Computed values

amorphous phase of In-Ga-Zn-O with 5:1:3 cation stoichiometry, O atom (bonded to 2 In and 1 Ga; 3.26 Å from the defect) at interstitial H (charge +1; as a hydroxyl; nearest metals Zn at 2.4 Å, In at 2.6 Å, Ga at 2.6 Å, In at 2.8 Å and In at 3.1 Å) by r2SCAN meta-GGA (remark: such values missed their lab check; a learned potential made the glass) => ¹⁷O quadrupolar coupling constant C_Q 4.36 MHz, asymmetry parameter of the nuclear quadrupole interaction 0.30
TiN(111) terminated by a full O overlayer where the next N plane would sit, with one H per three O, reaction O-[C5H13O2Si]* + MoCl5 → O-MoCl4* + [C5H13O2Si]Cl at a full inhibitor layer of trimethoxy(propyl)silane (bound by Si(nPr)(OMe)3 + H* → SiC5H13O2* + CH4O; 1.8 per nm²), 10 Pa gas pressure, 1.62 nm² cell by transition-state theory on r²SCAN+rVV10 (remark: not checked against measurements; each molecule is taken to wait as the bound ion; the adsorbed precursor is ionized, so this holds only at about one per cell; with estimated vibrations) => log10(net TOF / s⁻¹) at 250 °C, without competing reactions -9.4, log10(net TOF / s⁻¹) at 400 °C, without competing reactions -4.3, log10(net TOF / s⁻¹) at 550 °C, without competing reactions -2.1
amorphous Si4O5N2, reaction Si-O + NH3 → Si-NH2 + H-O of one molecule with one Si-O bond, at one 1.67 Å bond picked for a low transition state and for a low product, with the attacked Si bonded to 3 O and 1 N, and the leaving O to 2 Si at an angle of 91° to the bond by rev-vdW-DF2 on r²SCAN+rVV10 geometries (remark: not checked against measurements; a learned potential made the glass; other bonds change too; the molecule is no longer intact at the start) => energy of the unreacted molecule adjacent to the bond vs. the isolated molecule and guest-free glass -0.41 eV
am-InGaZnO$_4$, O atom (bonded to 3 In and 1 Zn; to 2 In and 1 Zn without the defect; 3.29 Å from the defect) at an O vacancy holding one H (charge -1; as H on metal; the missing O was bonded to 2 In and 1 Zn; nearest metals In at 1.9 Å, Zn at 2.2 Å, In at 2.2 Å, Ga at 3.3 Å and Ga at 3.6 Å) by HSE06 on r²SCAN geometries (remark: such values missed their lab check; a learned potential made the glass; it may ionize in a larger cell; metals trap two of the electrons, and in HSE06 such forms are almost never as stable as charge +1; includes a lasting rearrangement of the glass) => ¹⁷O quadrupolar coupling constant C_Q 2.03 MHz
the gas-phase ion-pair formation e⁻ + Zr(OMe)3(SMe) → Zr(OMe)2(SMe)⁺ + OCH3⁻ + e⁻ by r²SCAN-D4//ωB97X-D3(BJ) (remark: not checked against measurements) => minimum energy thermochemically required for the reaction at 0 K 9.27 eV
the gas-phase reaction Pt(CO)3(PF3) → Pt(CO)3 + PF3 by PBE0-D3(BJ) (remark: not checked against measurements) => bond dissociation enthalpy at 298 K 80.8 kJ/mol, ΔS(298 K, 1 bar) for the reaction 167 J/(mol K)
amorphous phase of In-Ga-Zn-O with 3:1:2 cation stoichiometry, In atom (bonded to 4 O; to 5 O without the defect; 2.14 Å from the defect) at an O vacancy (charge 0; the missing O was bonded to 4 In; nearest metals In at 1.7 Å, In at 2.1 Å, In at 2.2 Å, In at 2.4 Å and Ga at 3.4 Å) by r2SCAN meta-GGA (remark: not checked against measurements; a learned potential made the glass; includes a lasting rearrangement of the glass; with the core hole its sign may differ) => initial-state In 1s core-level binding energy shift relative to the In average in the defect-free film 0.30 eV, In 1s BE shift (initial state only, same atom, defective minus pristine) -0.11 eV
amorphous indium zinc oxide with an atomic In:Zn ratio of 1:3, Zn atom (bonded to 4 O; 3.00 Å from the defect) at interstitial H (charge -1; as H on metal; nearest metals Zn at 1.6 Å, Zn at 1.9 Å, In at 2.7 Å, Zn at 2.9 Å and Zn at 2.9 Å) by LAK on r²SCAN geometries (remark: such values missed their lab check; a learned potential made the glass; usually not the lowest form at this charge; includes a lasting rearrangement of the glass) => electric quadrupole interaction constant C_Q(⁶⁷Zn) -14.1 MHz
gas-phase reaction e + NbFCl → NbF + Cl⁺ + 2e by PBE0-D3(BJ)//ωB97X-D3(BJ) (remark: not checked against measurements) => minimum energy thermochemically required for the reaction at 0 K 18.02 eV
the gas-phase dissociation HfF3(OH)⁺ → HfF2(OH)⁺ + F by ωB97M-V//ωB97X-D3(BJ) (remark: not checked against measurements) => dissociation energy at 0 K 2.36 eV
bare Ru(0001), reaction SiH3(nBu) → C4H11Si* + H* (by C-H scission; SiH3(nBu) = butylsilane), 1.01 nm² cell, gas at 10 Pa by transition-state theory on rev-vdW-DF2//r²SCAN+rVV10 (remark: this method missed its lab check on sticking probabilities; other bonds change too; with estimated vibrations) => log10(net TOF / s⁻¹) at 150 °C, without competing reactions 4.4, log10(net TOF / s⁻¹) at 250 °C, without competing reactions 4.4, log10(net TOF / s⁻¹) at 350 °C, without competing reactions 4.4, log10(net TOF / s⁻¹) at 450 °C, without competing reactions 4.3
adsorbed Al(C$_2$H$_5$)$_2$F on Al-terminated Al$_3$Ta(110) by r²SCAN+rVV10//rev-vdW-DF2 (remark: the same calculation in rev-vdW-DF2 missed its lab check) => E$_{ads}$ (negative if bound) -2.01 eV, ΔE$_{form}$ (ref. Al(s), CH$_4$(g), HF(g), H$_2$(g)) -0.18 eV
an isolated pair of neutral Ge and Mo atoms, lowest electronic state found by scalar-relativistic r²SCAN => E$_{HOMO}$ at R = 0.3 Å -1.37 eV, E$_{HOMO}$ at R = 0.35 Å -4.04 eV, E$_{HOMO}$ at R = 0.4 Å -4.40 eV, E$_{HOMO}$ at R = 0.45 Å -4.29 eV, E$_{HOMO}$ at R = 0.5 Å -3.91 eV, E$_{HOMO}$ at R = 0.6 Å -5.10 eV
H adatom defect in free-standing monolayer GaSe by r²SCAN+rVV10 (remark: the same atoms are lower as another defect; not checked against measurements) => binding energy of the free neutral atom to the sheet (positive if bound) 0.38 eV
Al$_{0.75}$Sc$_{0.25}$N in the layered hexagonal phase constrained flat, with anion-site O at 6.25% and compensating cation vacancies at 2.08% of cation sites, stress-free, Al$_{35}$Sc$_{12}$N$_{45}$O$_3$ SQS supercell, one configuration by r2SCAN meta-GGA (remark: not checked against measurements) => lattice constant a 3.400 Å, unit-cell edge c 4.244 Å
MoOF$_4$* → MoF$_4$* + O* on Mo(111) by harmonic transition-state theory on RPBE//rev-vdW-DF2 (remark: it probably has a faster way to split; a reactant or product has no intact minimum; further bonds break past the saddle) => log10 k$_{fwd}$ (s⁻¹) at 200 °C 5.3, log10 k$_{fwd}$ (s⁻¹) at 300 °C 6.7, log10 k$_{fwd}$ (s⁻¹) at 400 °C 7.7, common logarithm of the reaction probability per molecule striking the surface from the gas at 300 °C 0.0
rocksalt titanium(IV) carbide (space group Fm$\bar{3}$m, cubic), Cr$_\text{Ti}$ by r2SCAN meta-GGA (remark: not checked against measurements) => isotropic elastic dipole (positive for lattice expansion) -4.5 eV
adsorbed Au atom on suspended single-layer penta-PdS$_2$ by HSE06 hybrid DFT (remark: not checked against measurements) => binding energy of the free neutral atom to the sheet (positive if bound) 0.54 eV
W(110) with its terrace covered by 0.9 Br per nm², etch step *WBr2 + *Br → WBr3(g) (the W is an adatom, and takes Br from the terrace), 1.13 nm^2 surface supercell by RPBE//r²SCAN+rVV10 (remark: not checked against measurements; the open-shell product is less sure) => net reaction energy after product desorption 5.15 eV, product desorption energy 4.29 eV
Au substituting for Si at the Σ5 (310)[001] symmetric tilt grain boundary in diamond-cubic Si, substituting for Si 0.4 Å from the boundary plane, charge 0, one solute atom per 0.94 nm² by r2SCAN meta-GGA (remark: not checked against measurements) => segregation energy ΔE$_{seg}$ from a bulk Si substitutional site (negative if bound) -0.35 eV
cubic SrTiO3 (space group Pm-3m), Ta on Ti's site by DD-RSH-CAM (remark: a further charge may be stable; this method missed its lab check) => maximum stable charge state 1 e, lower limit of the stable charge states 0.00 e
the gas-phase dissociation Ru(EtCp)Me(CO)2 → RuMe(CO)2 + EtCp by r²SCAN-D4//ωB97X-D3(BJ) (remark: not checked against measurements) => bond strength (BDE, 0 K) 4.04 eV
the gas-phase reaction RuF5 + NH3 → RuF4(NH2) + HF by CCSD(T)//PBE0-D3(BJ) (remark: not checked against measurements) => reaction enthalpy ΔH$_r$ at T = 298 K -107.9 kJ/mol
Pt(MeCp)Me3 adsorbed on bare α-Al2O3(0001), adsorbed as the whole molecule, 0.73 per square nanometre by ωB97M-V//r²SCAN+rVV10 (remark: not checked against measurements) => adsorption energy E$_{ads}$ (negative = exothermic) -1.31 eV